Computed values

VOF [Pnma], (100) surface, 10.5 Å film
functional: DFT (PBEsol)
E$_{vac}$ − E$_F$: 4.29 eV

SrCaGaSi [Amm2], W substituting for Ca, 1 in 7
functional: DFT (PBEsol)
remark: doubtful: it relaxed to a cell whose proportions differ from the given one's by over 8%
DOS within ~0.4 eV of E$_F$: 0.555 states/eV per atom

ScIrAu$_2$ [#123], Ir$_{\mathrm{Au}}$ (q = 0) defect, 32-atom cell, from the pure elements
functional: DFT (PBEsol)
energy of formation: 0.00 eV

In$_2$Ga$_4$P$_3$As$_3$ [#115], H$_{\mathrm{i}}$ (q = 0) defect, 24-atom cell
functional: r2SCAN meta-GGA
maximum host-atom displacement Δr$_{max}$: 0.477 Å

CdGaSbTe [R3m], (11-20) surface, 8.8 Å film
functional: WC
remark: doubtful: it includes the strain energy of another functional's geometry
surface energy: 0.37 J/m^2

NbW$_2$Mo [#71], (010)-oriented surface, 4.5 Å film
functional: AM05
DOS within ~0.2 eV of E$_F$: 1.184 states/eV per atom

GaAlSTe$_2$ [#9]
functional: MS2
remark: doubtful: it includes the strain energy of another functional's geometry
heat of formation: -0.57 eV/atom

Ni$_7$Al$_3$ [#12], (010)-oriented surface, 5.4 Å film
functional: HSE06 hybrid DFT
DOS within ~0.2 eV of E$_F$: 0.448 states/eV per atom

Ni$_8$Sn$_2$Sb [#71], V$_{\mathrm{Sn}}$ (q = 0) defect, 33-atom cell, from the pure elements
functional: BEEF-vdW
remark: doubtful: it includes the strain energy of another functional's geometry
energy of formation: 2.50 eV

Mg$_3$Cd$_3$S$_2$Te$_4$ [#1], Cl$_{\mathrm{S}}$ defect (next to 2 Cd and 2 Mg), 1 in 6
functional: HSE06 hybrid DFT
calculated widest band gap in the vicinity of the Fermi level: 1.658 eV
calculated energy of the lowest unoccupied state relative to the highest occupied state: 0.000 eV

KLaTi$_2$O$_6$ [#44], La$_{\mathrm{K}}$ (q = 0) defect, 40-atom cell, from the pure elements
functional: MACE-MPA-0 (machine-learned potential)
energy of formation: -3.98 eV

HoTiGe [#129]
functional: DFT (PBEsol)
heat of formation: -0.70 eV/atom

Mg3Zr2 [R-3m]
functional: r2SCAN+SOC
DOS within ~0.2 eV of E$_F$: 0.628 states/eV per atom

BaIn$_2$Te$_4$ [#66], Sb$_{\mathrm{Te}}$ defect (site 1 of 2), 1 in 16
functional: DFT (PBEsol)
net μ$_{spin}$ per cell: 1 μB
maximum atom-resolved spin moment: 0.345 μB

Pt2PdSe6 [P-31m], sheet, 1 layer
functional: MS0
remark: doubtful: it includes the strain energy of another functional's geometry
heat of formation: -0.38 eV/atom

Rb$_2$ZrCl$_4$Br$_2$ [#12], (010)-oriented surface, 7.2 Å film
functional: DFT-LDA
remark: doubtful: it includes the strain energy of another functional's geometry
surface energy: 0.12 J/m^2

CuMoO$_4$ (copper molybdate) [#63], (110)-oriented surface, 9.6 Å film
functional: HISS
ionisation energy: 6.58 eV

Ag8Cu [C2/m], (001) surface, 10.7 Å film
functional: r2SCAN meta-GGA
remark: doubtful
DOS within ~0.2 eV of E$_F$: 0.284 states/eV per atom

AuCu [#141], (101)-oriented surface, 10.3 Å film
functional: DFT (PBEsol)
E$_{vac}$ − E$_F$: 4.82 eV

Cu$_2$NiZnTe$_4$ [#121], Ag$_{\mathrm{Cu}}$ defect, 1 in 8
functional: DFT-LDA
DOS within ~0.4 eV of E$_F$: 0.712 states/eV per atom

LaMnTiGe$_2$ [#119]
functional: DFT (PBEsol)
minimum optical phonon frequency ω$_{min}$ at the Γ point (imaginary modes negative): 106.8 1/cm

InB4Sb5 [Cm]
functional: r2SCAN meta-GGA
DOS within ~0.4 eV of E$_F$: 0.089 states/eV per atom

LaAuCu$_4$ [#216], V$_{\mathrm{La}}$ (q = 0) defect, 24-atom cell, from the pure elements
functional: DFT (PBEsol)
remark: doubtful
energy of formation: 3.66 eV

LaPd$_4$Sn$_6$ [#121], (001)-oriented surface, 5.0 Å film
functional: DFT (PBEsol)
E$_{vac}$ − E$_F$: 4.31 eV

HfNiP [#62], (010)-oriented surface, 5.5 Å film
functional: PBEsol+DMFT
largest screened d-shell local moment in the paramagnetic phase: 0.053 μB
max. d-shell μ$_{inst}$: 1.018 μB
quasiparticle mass enhancement 1/Z: 1.082

RhZnSb [#216], Bi$_{\mathrm{Sb}}$ defect, 1 in 8
functional: DFT-LDA
DOS within ~0.4 eV of E$_F$: 0.561 states/eV per atom

Ba$_3$LaRuZnO$_8$ [#38]
functional: HSE06 hybrid DFT
net magnetization: 0.21 μB per atom

CsNa2Bi [Pmmn]
functional: r2SCAN meta-GGA
unit-cell parameter a: 5.502 Å
lattice parameter b: 7.726 Å
length of lattice vector c: 7.751 Å

KGeTaS$_5$ [#2], Zr$_{\mathrm{Ta}}$ defect, 1 in 6
functional: DFT (PBEsol)
energy of substitution: -0.50 eV

NbTe$_4$ (niobium tetratelluride) [#124], (100)-oriented surface, 13.0 Å film
functional: HSE06 hybrid DFT
surface energy: 0.13 J/m^2

Hg3SSeTe [Imm2], neutral Se-on-Te antisite, 30-atom cell, from the pure elements
functional: r2SCAN+D4
energy of formation: -0.18 eV

Ge$_4$C, thin film exposing the (11$\bar{2}$0) face, about 7 Å thick ({110} on the underlying cubic axes), with Sn for the outermost Ge
functional: DFT-LDA
E$_{vac}$ − E$_F$: 4.44 eV